First-principles data

According to DD-RSH-CAM, a Ge<sub>Cd</sub> center in CdMg<sub>3</sub>Te<sub>4</sub> [P-43m, No. 215] (alloy with an ordered atomic arrangement) has a highest stable charge state of 2 e and a lowest stable charge state of -1 e.
According to r²SCAN on r²SCAN+rVV10 geometries, a C atom (bonded to 2 H, C and S) of intact adsorbed EtSH on hydroxyl-covered α-Al<sub>2</sub>O<sub>3</sub>(1-102) bearing 4.1 bridging and 4.1 terminal OH per nm² (surface coverage 0.82 nm⁻²) (remark: at best metastable, as a reacted form is lower) has a Bader effective charge of carbon in the ground state of -0.06 e, a C Bader charge (core-hole state, incl. hole charge) of -1.08 e and a Bader electrons gained by the adsorbate upon core-hole creation (overestimates the charge transfer) of 0.16.
At the HSE06 on r²SCAN geometries level, the B recoil in BN [F-43m, No. 216] (4-fold coordinated by N, 184 atoms in the cell, 0 K, knock-on direction ≈3° from [-1-1-1] and 68° from an outward bond vector, N atom 4.7 Å ahead and 0.2 Å off that line, one run with recoil energy 61.6 eV) (remark: not checked against measurements) shows a stored energy of the relaxed damage of 14.43 eV.
At the r²SCAN with half a core hole level, a hydroxyl's O at interstitial H (charge +1) in amorphous indium gallium zinc oxide with an atomic ratio of In:Ga:Zn = 2:3:1 (remark: such values missed their lab check; a learned potential made the glass; some sites aren't minima in HSE06; some sites include a lasting rearrangement of the glass) shows a centroid of the O K-edge X-ray absorption spectrum from 528 to 548 eV, broadened by 1 eV, aligned to the experimental peak of ZnO and averaged over the 3 O sites coordinated by 1 In and 2 Ga of 540.66 eV, a spectral center of mass of the oxygen K-edge XAS within 528–548 eV, after 1 eV broadening and alignment to the measured ZnO peak, mean over the 4 oxygen sites whose bonded neighbors are 1 indium, 1 gallium and 1 zinc of 540.10 eV, a mean change in the oxygen K-edge X-ray absorption onset energy of the same atom on introducing the defect (34 sites) of 2.03 eV, an O K-edge absorption onset shift relative to the same atom without the defect, minimum over 34 sites of 1.33 eV, a shift in the O K-edge onset energy relative to the same atom in the defect-free structure, highest value among 34 sites of 2.50 eV and a 1σ(ΔE<sub>onset</sub>) for O K-edge absorption over 34 sites of 0.34 eV.
According to optB86b-vdW on r²SCAN geometries, a W<sub>Si</sub> center in SiTi [Pnma, No. 62] (remark: not checked against measurements) has a heat of solution of tungsten (references: bulk W and bulk Si) of 3.18 eV.
At the r²SCAN level, a Zn atom (bonded to 4 O; to 5 O without the defect; 2.27 Å from the defect) at an O vacancy (charge +2; the missing O was bonded to 1 In and 3 Zn; nearest metals Zn at 2.2 Å, In at 2.2 Å, Zn at 2.3 Å, Zn at 2.3 Å and In at 2.8 Å) in amorphous indium gallium zinc oxide with an atomic ratio of In:Ga:Zn = 5:1:3 (remark: not checked against measurements; a learned potential made the glass; without the cell's charged background, about 0.2 eV higher per unit of positive charge; with the core hole its sign may differ) shows an initial-state contribution to the Zn 1s binding energy shift from the average over Zn atoms in the defect-free film of 0.22 eV and a Zn 1s binding energy shift without final-state effects, relative to the same atom in the absence of the defect of 0.21 eV.
According to HSE06 on r²SCAN geometries, a Zn atom (bonded to 4 O; 3.94 Å from the defect) at an O vacancy holding two H (charge 0; as two H on metals; the missing O was bonded to 2 In, 1 Ga and 1 Zn; nearest metals In at 2.0 Å, In at 2.2 Å, Ga at 2.3 Å, Zn at 2.8 Å and Ga at 3.3 Å) in amorphous indium gallium zinc oxide with an atomic ratio of In:Ga:Zn = 3:1:2 (remark: such values missed their lab check; a learned potential made the glass; includes a lasting rearrangement of the glass) has a ⁶⁷Zn NQCC (C_Q) of 14.3 MHz.
At the r²SCAN+rVV10 level, O<sub>2</sub> on clean Ni(100) (coverage 1.04 per nm², reacted: split into 2 × O (on Ni), 1 O-O bond opened) (remark: this method missed its lab check; other products may be lower) shows an adsorption energy of the reacted state relative to the gas-phase molecule (negative if exothermic) of -6.18 eV.
At the RPBE//rev-vdW-DF2 level, CH<sub>2</sub>CHCH(a) → CHCHCH(a) + H(a) on the Pt(111) facet (remark: not checked against measurements) shows a surface reaction energy ΔE, each adsorbate in its own cell of 0.27 eV.
At the GGA-PBEsol level, La- and Mo-codoped o-ZrO<sub>2</sub> (Pca2₁), La at 12.5% and Mo at 6.25% of the cation sublattice (fully relaxed Zr<sub>26</sub>La<sub>4</sub>Mo<sub>2</sub>O<sub>64</sub> supercell, one special quasi-random structure) (remark: not checked against measurements) shows a lattice parameter a of 5.335 Å, a unit-cell edge b of 5.132 Å and a cell length c of 5.145 Å.
According to rev-vdW-DF2, an ordered monolayer of the alcohol C12H26O (R-OH → RO* + ½ H2, R = dodecyl) on clean TiN(100) surface (remark: not checked against measurements; a small difference, which magnifies errors) has a reaction energy per additional molecule as coverage goes from 3.20 to 3.74 nm⁻² (negative if favourable) of -2.2 eV and a reaction energy per additional molecule as coverage goes from 3.74 to 4.48 nm⁻² (negative if favourable) of -2.2 eV.
At the harmonic transition-state theory on optB88-vdW//rev-vdW-DF2 level, the reaction NH3* → NH2* + H* on Rh(211) precovered with 1.7 (MeCp) per nm² (1.78 nm² cell) (remark: the same calculation in rev-vdW-DF2 missed its lab check on clean surfaces' barriers; the layer has a lower arrangement that the search missed; any barrier to entering the layer is left out) shows a log10 of the unblocked reaction probability per gas-surface encounter at 300 °C (no blocking by the layer) of -2.4.
At the r²SCAN+rVV10 level, planar-constrained hexagonal h-GaN with 8.33% of the cations replaced by Zn and 8.33% by Zr (ε<sub>xx</sub> = ε<sub>yy</sub> = +2% referred to the wurtzite phase's (0001) plane, one SQS realization, Ga<sub>40</sub>Zn<sub>4</sub>Zr<sub>4</sub>N<sub>48</sub>) shows a volume per cation of 22.71 Å³, a ratio of the c to the a lattice parameter of 1.475 and a mean biaxial stress (tension positive) of -7.2 GPa.
At the r²SCAN level, an O atom (bonded to 4 Zn; 3.09 Å from the defect) at an O vacancy holding one H (charge +1; as H on metal; the missing O was bonded to 1 In and 3 Zn; nearest metals Zn at 2.0 Å, Zn at 2.2 Å, In at 2.6 Å, Zn at 2.7 Å and Zn at 3.2 Å) in a-InZnO (In:Zn = 1:5) (remark: such values missed their lab check; a learned potential made the glass; the sign means little, as η is near 1) shows an electric quadrupole coupling constant C_Q of the O-17 nucleus of 2.46 MHz and a quadrupolar asymmetry parameter η<sub>Q</sub> of 0.92.
According to r²SCAN+rVV10, the reaction Ge-O + HCl → Ge-Cl + H-O of one molecule with one Ge-O bond in a-GeO<sub>2</sub> (at the TS for cleavage of one typical Ge–O bond (length 1.74 Å, Ge–O–Ge angle 126°, Ge center bound to 4 O, departing O to 2 Ge)) (remark: a learned potential made the glass; the highest of 2 saddles; the attacked bond doesn't fully break) has an internuclear distance r between the attacked germanium and the leaving oxygen of 1.90 Å, a r(Ge_attacked–Cl_molecule) of 2.63 Å, a r(Cl_mol···H_transferred) of 2.09 Å and an interatomic distance between the departing O and the migrating H of 1.00 Å.
At the LAK ΔSCF on r²SCAN geometries level, an O atom (bonded to 1 Ta at 1.86 Å and 1 Al at 1.91 Å with an angle of 109°; bonded to the added Ta; 4.1 Å into the amorphous Al2O3 from the electrode's outer plane) at Ta on Al's site (2.4 Å into the amorphous Al2O3 from the electrode's outer plane) in a stack of amorphous Al2O3 between TaN(001) electrodes with 4.8 more O per nm² (remark: atoms' shifts narrowly missed their lab check; one small model of the interface; the stack has a lower, rebuilt form; the shift's zero is unsure by a few tenths of an eV) shows an O 1s binding energy minus its average over sites 3 to 5.5 Å from the metal in amorphous Al<sub>2</sub>O<sub>3</sub> without the defect of -1.07 eV.
At the HSE level, a Re<sub>Ga</sub> center in Al<sub>7</sub>GaN<sub>8</sub> [Cm, No. 8] (ordered alloy, chemical potentials referenced to the elemental phases) (remark: a hybrid suits this metal reservoir poorly; not checked against measurements) shows a formation energy (E<sub>F</sub> = E<sub>g</sub>/2) of 4.58 eV, a q minimizing the formation energy E<sub>f</sub>(q) at E<sub>F</sub> = E<sub>g</sub>/2 above the VBM of 1 e, a charge-state +4 formation energy (E<sub>F</sub> at the VB maximum) of -0.85 eV, a charge-state +3 formation energy (E<sub>F</sub> at the VB maximum) of -0.82 eV, a charge-state +2 formation energy (E<sub>F</sub> at the VB maximum) of -0.29 eV and a charge-state +1 formation energy (E<sub>F</sub> at the VB maximum) of 1.97 eV.
According to HISS, a •As≡Ga2Al dangling bond with an added H, near the Al<sub>2</sub>O<sub>3</sub>/GaAs(001) interface with As termination (in the GaAs layer, 1.0 Å from its lower arsenic-terminated (001) boundary with Al<sub>2</sub>O<sub>3</sub> (interface 2)) (remark: one site in one model; a metastable level in HSE06; a lower structure may be missing; a nearby site is lower; a lower state of another sort isn't counted; the same calculation in HSE06 missed its lab check) has an ε(+2/+1) − E<sub>VBM</sub>, GaAs of 0.88 eV.
According to r²SCAN, Cu substituting for Ni at the coincidence interface of Pnma NiSi(010) with Ta-terminated WC-type TaN(0001) (solute occupying the most compressed Ni site, one per 1.42 nm², surface cells matched 5:19, rotated by 7.4°, TaN strained 3.5% and -3%) (remark: not checked against measurements; an idealized interface, with no sites tried inside the TaN) has an E<sub>seg</sub> relative to a substitutional site in bulk NiSi (negative if bound) of -0.44 eV.
According to HSE, the (C<sub>O</sub>–Cl<sub>O</sub>) defect complex in monoclinic O<sub>2</sub>Zr (q = -2, S = 1/2, 4-fold and 3-fold coordinated O sites with mean Zr–O distances of 2.21 and 2.09 Å, approximate C1 symmetry) has a net unpaired spin on all carbon atoms combined of 0.00 electrons, a net unpaired spin on all chlorine atoms combined of 0.01 electrons, a net unpaired spin on all oxygen atoms combined of 0.28 electrons and a net unpaired spin on all zirconium atoms combined of 0.70 electrons.
At the r²SCAN level, Pbcn-phase HfO<sub>2</sub> with Ti substituting 12.5% of the cations (polar-phase (001) in-plane lattice, ε<sub>∥</sub> = -2%, this phase in its lowest-energy epitaxial orientation, single quasirandom Hf<sub>28</sub>Ti<sub>4</sub>O<sub>64</sub> supercell) (remark: not checked against measurements) shows a min(a<sub>pc</sub>, b<sub>pc</sub>, c<sub>pc</sub>) of 4.890 Å, an intermediate pseudocubic lattice constant of 5.134 Å and a longest pseudocubic lattice constant of 5.703 Å.
According to RPBE//rev-vdW-DF2, CH<sub>3</sub>NH<sub>2</sub> on Si/Ti-terminated Ti<sub>5</sub>Si<sub>3</sub>(0001) (remark: the same calculation in rev-vdW-DF2 missed its lab check on binding energies; the program warned about an electronic state) has a G<sub>ads</sub> (harmonic), 10 Pa, 200 °C of 0.40 eV, a G<sub>ads</sub> (harmonic), 10 Pa, 300 °C of 0.64 eV and a G<sub>ads</sub> (harmonic), 10 Pa, 400 °C of 0.88 eV.
At the r²SCAN+rVV10//rev-vdW-DF2 level, the reaction cyclo[C(CH3)(Si)CHCHCHCH]* → (MeCp)* + Si* on Sc/Si-terminated ScSi(010) (axes c < a < b) (remark: the same calculation in rev-vdW-DF2 missed its lab check) shows a reaction barrier measured from the adsorbed reactant of 0.22 eV.
According to r²SCAN, the (Sc<sub>Hf</sub>–H<sub>i</sub>) defect complex in ferroelectric orthorhombic HfO<sub>2</sub> (charge -2, C1 symmetry, local vibrational mode: the highest of 3) has a deuterium isotopic shift Δν in the harmonic approximation (D substituted for the defect H) of -447.6 1/cm and a harmonic isotopic frequency ratio ω_H/ω<sub>D</sub> (D substituted for the H atom of the defect) of 1.400.